Q: What does DFT (r2SCAN) give for Cu₁₂K₃RbSe₈ (R-3m)?
A: The E_f is -0.46 eV/atom.